Relaxed structures from a DFT study of these cases:
- the reaction C3H4F3S* → C3H4F3* + S* at a full inhibitor layer of CF3C2H4SH (bound by CF3C2H4SH → C3H4SF3* + ½ H2; 5.7 per nm²) on bare Ru(0001)
- the reaction C3H4F3S* → C3H3F3 + SH* at a full inhibitor layer of CF3C2H4SH (bound by CF3C2H4SH → C3H4SF3* + ½ H2; 5.7 per nm²) on bare Ru(0001)

They can include metastable forms and reference structures, such as a clean host or a free molecule. Learned potentials proposed many of the starting structures, and made any amorphous part.

A slab (C27F27H36Ru100S9), relaxed in r2SCAN+rVV10 with the first 50 atoms held:
199
Lattice="13.485 0 0 -6.7425 11.6784 0 0 0 30" pbc="T T F"
Ru 0 1.557 6
Ru 2.697 1.557 6
Ru 5.394 1.557 6
Ru 8.091 1.557 6
Ru 10.788 1.557 6
Ru -1.349 3.893 6
Ru 1.348 3.893 6
Ru 4.045 3.893 6
Ru 6.742 3.893 6
Ru 9.439 3.893 6
Ru -2.697 6.229 6
Ru 0 6.229 6
Ru 2.697 6.229 6
Ru 5.394 6.229 6
Ru 8.091 6.229 6
Ru -4.046 8.564 6
Ru -1.349 8.564 6
Ru 1.348 8.564 6
Ru 4.045 8.564 6
Ru 6.742 8.564 6
Ru -5.394 10.9 6
Ru -2.697 10.9 6
Ru 0 10.9 6
Ru 2.697 10.9 6
Ru 5.394 10.9 6
Ru 1.348 0.779 8.126
Ru 4.045 0.779 8.126
Ru 6.742 0.779 8.126
Ru 9.439 0.779 8.126
Ru 12.136 0.779 8.126
Ru 0 3.114 8.126
Ru 2.697 3.114 8.126
Ru 5.394 3.114 8.126
Ru 8.091 3.114 8.126
Ru 10.788 3.114 8.126
Ru -1.349 5.45 8.126
Ru 1.348 5.45 8.126
Ru 4.045 5.45 8.126
Ru 6.742 5.45 8.126
Ru 9.439 5.45 8.126
Ru -2.697 7.786 8.126
Ru 0 7.786 8.126
Ru 2.697 7.786 8.126
Ru 5.394 7.786 8.126
Ru 8.091 7.786 8.126
Ru -4.046 10.121 8.126
Ru -1.349 10.121 8.126
Ru 1.348 10.121 8.126
Ru 4.045 10.121 8.126
Ru 6.742 10.121 8.126
Ru 0.01 1.559 10.231
Ru 5.401 1.562 10.225
Ru 10.793 1.556 10.248
Ru 4.055 3.899 10.246
Ru 9.439 3.896 10.236
Ru -2.702 6.221 10.239
Ru 0.012 6.234 10.24
Ru 2.706 6.235 10.225
Ru 8.093 6.225 10.233
Ru -1.334 8.574 10.245
Ru 6.746 8.562 10.234
Ru -5.403 10.904 10.248
Ru -2.681 10.903 10.239
Ru 0.019 10.907 10.25
Ru 5.4 10.906 10.243
Ru 2.7 1.562 10.258
Ru 8.097 1.551 10.262
Ru -1.35 3.878 10.252
Ru 1.356 3.892 10.255
Ru 6.742 3.885 10.256
Ru 5.392 6.229 10.254
Ru -4.053 8.558 10.251
Ru 1.364 8.578 10.266
Ru 4.044 8.567 10.27
Ru 2.671 10.883 10.291
Ru 1.362 0.789 12.33
Ru 4.023 0.758 12.29
Ru 6.735 0.795 12.304
Ru 9.487 0.791 12.33
Ru 12.138 0.774 12.281
Ru 0.03 3.103 12.324
Ru 2.703 3.116 12.315
Ru 5.409 3.113 12.327
Ru 8.075 3.113 12.328
Ru 10.785 3.119 12.315
Ru 1.319 5.439 12.288
Ru 6.743 5.446 12.266
Ru 9.433 5.448 12.304
Ru -1.322 5.45 12.297
Ru 4.052 5.455 12.315
Ru -2.754 7.748 12.294
Ru -0.022 7.781 12.319
Ru 2.715 7.766 12.33
Ru 5.379 7.765 12.327
Ru 8.1 7.759 12.318
Ru -4.025 10.132 12.298
Ru -1.354 10.085 12.322
Ru 4.088 10.142 12.326
Ru 6.748 10.095 12.305
Ru 1.379 10.142 12.655
S -1.479 8.488 14.035
S 2.71 0.075 14.107
S 10.913 0.091 14.143
S 9.489 3.948 14.065
S 4.254 4.026 14.127
S 0.037 4.647 14.091
S 6.826 8.59 14.051
S 1.904 8.519 14.323
S 0.22 11.472 14.315
H 12.914 0.748 15.33
H 6.136 4.908 15.338
H 4.059 8.876 15.43
H 1.947 4.921 15.506
H 8.819 0.781 15.573
C 11.855 0.84 15.579
H 7.368 1.797 15.563
H 3.039 1.875 15.625
H 11.588 1.9 15.556
C 5.075 4.835 15.591
H -2.609 5.071 15.626
H 4.655 5.841 15.642
H 9.253 5.787 15.573
H -5.026 9.269 15.621
H 4.402 0.738 15.665
C 3.313 0.82 15.691
C 7.735 0.776 15.693
C 9.806 4.85 15.652
C 0.878 5.05 15.684
C 3.016 8.99 15.731
C 7.387 9.098 15.733
H 0.675 6.111 15.84
C -1.385 9.022 15.788
H -1.968 9.942 15.837
H -0.331 9.276 15.919
H 2.819 10.045 15.923
H 6.899 10.054 15.926
H 7.581 7.132 16.632
H 0.755 3.16 16.739
H -1.312 7.051 16.7
H -2.91 7.804 16.746
H 1.611 0.12 16.826
H 5.316 3.068 16.823
H -0.722 4.12 16.816
C 0.367 4.177 16.815
H 3.026 7.109 16.827
C -1.839 8 16.809
C 7.064 8.077 16.804
C 2.699 0.133 16.893
C 11.494 0.168 16.889
H 9.892 3.061 16.872
H 8.319 3.857 16.864
C 4.817 4.037 16.852
C 9.394 4.031 16.855
H 5.994 7.874 16.852
C 2.628 8.121 16.919
H 5.117 10.82 16.932
H 6.183 0.035 17.008
H 10.416 0.137 17.04
C 7.268 0.153 16.999
H 3.751 3.861 16.992
H 1.542 8.036 16.998
H -3.702 10.781 16.991
H 0.956 10.84 17.147
F -0.074 0.994 18.015
F 6.63 4.996 18.036
C 12.062 0.888 18.086
C 9.746 4.736 18.141
C 5.297 4.761 18.084
C 3.049 0.836 18.181
C 7.602 0.957 18.228
F 2.548 2.094 18.209
F 7.038 2.188 18.185
F 11.596 2.154 18.177
C 0.769 4.731 18.161
F 4.71 5.974 18.207
F 9.199 5.973 18.192
C -1.545 8.517 18.203
C 7.488 8.587 18.162
F -4.652 8.74 18.225
C 3.09 8.666 18.247
F 4.388 0.961 18.334
F -2.402 4.915 18.257
F 2.111 4.886 18.258
F 4.433 8.819 18.297
F 8.932 1.16 18.366
F 0.238 5.958 18.362
F -0.214 8.69 18.392
F -2.106 9.731 18.41
F 6.964 9.806 18.423
F 2.567 9.893 18.49
F 7.127 7.769 19.147
F 2.578 0.19 19.245
F 11.766 0.265 19.225
F 0.377 3.949 19.164
F 5.045 4.076 19.198
F 9.335 4.065 19.215
F -1.986 7.698 19.152
F 7.172 0.358 19.338
F 2.734 7.873 19.256

A slab (C24F24H33Ru100S9), relaxed in r2SCAN+rVV10 with the first 50 atoms held:
190
Lattice="13.485 0 0 -6.7425 11.6784 0 0 0 30" pbc="T T F"
Ru 0 1.557 6
Ru 2.697 1.557 6
Ru 5.394 1.557 6
Ru 8.091 1.557 6
Ru 10.788 1.557 6
Ru -1.349 3.893 6
Ru 1.348 3.893 6
Ru 4.045 3.893 6
Ru 6.742 3.893 6
Ru 9.439 3.893 6
Ru -2.697 6.229 6
Ru 0 6.229 6
Ru 2.697 6.229 6
Ru 5.394 6.229 6
Ru 8.091 6.229 6
Ru -4.046 8.564 6
Ru -1.349 8.564 6
Ru 1.348 8.564 6
Ru 4.045 8.564 6
Ru 6.742 8.564 6
Ru -5.394 10.9 6
Ru -2.697 10.9 6
Ru 0 10.9 6
Ru 2.697 10.9 6
Ru 5.394 10.9 6
Ru 1.348 0.779 8.126
Ru 4.045 0.779 8.126
Ru 6.742 0.779 8.126
Ru 9.439 0.779 8.126
Ru 12.136 0.779 8.126
Ru 0 3.114 8.126
Ru 2.697 3.114 8.126
Ru 5.394 3.114 8.126
Ru 8.091 3.114 8.126
Ru 10.788 3.114 8.126
Ru -1.349 5.45 8.126
Ru 1.348 5.45 8.126
Ru 4.045 5.45 8.126
Ru 6.742 5.45 8.126
Ru 9.439 5.45 8.126
Ru -2.697 7.786 8.126
Ru 0 7.786 8.126
Ru 2.697 7.786 8.126
Ru 5.394 7.786 8.126
Ru 8.091 7.786 8.126
Ru -4.046 10.121 8.126
Ru -1.349 10.121 8.126
Ru 1.348 10.121 8.126
Ru 4.045 10.121 8.126
Ru 6.742 10.121 8.126
Ru 0.011 1.559 10.231
Ru 5.4 1.561 10.224
Ru 4.056 3.898 10.246
Ru 9.437 3.896 10.238
Ru -2.704 6.22 10.248
Ru 0.01 6.233 10.241
Ru 2.706 6.235 10.224
Ru 8.096 6.222 10.245
Ru -1.336 8.573 10.245
Ru 6.746 8.56 10.234
Ru -5.402 10.904 10.247
Ru -2.682 10.904 10.238
Ru 0.021 10.906 10.248
Ru 5.399 10.906 10.241
Ru 8.094 1.549 10.253
Ru 2.699 1.561 10.258
Ru 10.793 1.559 10.253
Ru -1.349 3.879 10.254
Ru 1.356 3.892 10.254
Ru 6.74 3.884 10.253
Ru 5.392 6.229 10.254
Ru -4.053 8.559 10.251
Ru 1.364 8.578 10.266
Ru 4.044 8.565 10.269
Ru 2.672 10.883 10.29
Ru 1.362 0.789 12.33
Ru 4.023 0.758 12.29
Ru 6.735 0.793 12.3
Ru 9.488 0.788 12.326
Ru 12.139 0.769 12.279
Ru 0.032 3.103 12.323
Ru 2.703 3.116 12.315
Ru 5.409 3.11 12.327
Ru 8.082 3.109 12.321
Ru 10.781 3.116 12.312
Ru 1.319 5.439 12.287
Ru 6.739 5.443 12.267
Ru -1.319 5.451 12.298
Ru 4.051 5.453 12.313
Ru 9.431 5.46 12.325
Ru -2.751 7.755 12.295
Ru -0.02 7.783 12.318
Ru 2.715 7.765 12.33
Ru 5.38 7.766 12.327
Ru 8.098 7.766 12.317
Ru -4.025 10.133 12.296
Ru -1.352 10.09 12.315
Ru 4.088 10.139 12.323
Ru 6.746 10.099 12.3
Ru 1.381 10.142 12.655
S -1.47 8.504 14.026
S 6.821 8.598 14.045
S 2.709 0.073 14.108
S 10.908 0.087 14.14
S 9.422 3.898 14.061
S 4.248 4.022 14.124
S 0.033 4.654 14.084
S 1.914 8.521 14.327
S 0.228 11.482 14.317
H 12.905 0.779 15.313
H 6.123 4.969 15.287
H 9.353 3.955 15.432
H 4.079 8.873 15.418
H 8.827 0.828 15.547
H 11.569 1.927 15.514
H 1.92 4.92 15.526
C 11.845 0.871 15.558
H 7.356 1.816 15.556
H 3.059 1.874 15.619
C 5.073 4.855 15.568
H 4.616 5.844 15.634
H -5.057 9.321 15.617
H 4.399 0.712 15.678
C 3.312 0.815 15.693
C 7.745 0.803 15.68
C 0.851 5.073 15.683
C 3.039 8.99 15.726
C 7.366 9.095 15.732
H 0.667 6.142 15.816
C -1.382 9.027 15.779
H -1.981 9.936 15.838
H -0.333 9.295 15.917
H 2.847 10.045 15.922
H 6.831 10.02 15.951
H 7.644 7.11 16.555
H 0.641 3.193 16.734
H -1.28 7.045 16.654
H -2.891 7.769 16.697
H 1.588 0.158 16.825
H 5.386 3.081 16.769
C 4.888 4.048 16.835
H -0.784 4.226 16.832
C 0.308 4.228 16.819
H 3.056 7.108 16.823
H 6.038 7.79 16.833
C -1.825 7.982 16.779
C 7.099 8.031 16.774
C 2.676 0.148 16.896
C 11.485 0.229 16.883
C 2.662 8.121 16.919
H 6.224 0.035 17.016
C 7.307 0.175 16.995
H 10.407 0.174 17.02
H 3.832 3.871 17.04
H 1.577 8.04 17.011
H -3.745 10.79 17.004
H 5.138 10.895 16.973
H 1.019 10.873 17.143
F 6.777 4.994 17.901
F -0.118 1.127 18.008
C 5.449 4.771 18.032
C 12.014 1.017 18.054
F 11.533 2.279 18.066
C 7.535 8.511 18.14
C 3.038 0.855 18.178
C 7.637 0.999 18.213
F 2.561 2.123 18.193
F 7.066 2.221 18.154
C 0.763 4.754 18.159
F 2.107 4.902 18.212
F 4.871 5.988 18.184
C -1.55 8.481 18.182
F -4.6 8.634 18.197
C 3.143 8.668 18.238
F 4.378 0.954 18.335
F 8.964 1.213 18.349
F 4.486 8.835 18.261
F 0.241 5.978 18.401
F -0.225 8.664 18.389
F -2.126 9.683 18.407
F 7.036 9.733 18.428
F 2.612 9.888 18.495
F -1.994 7.636 19.112
F 7.17 7.68 19.113
F 2.55 0.229 19.248
F 11.701 0.449 19.218
F 0.402 3.957 19.164
F 5.256 4.098 19.166
F 7.21 0.406 19.331
F 2.817 7.869 19.253
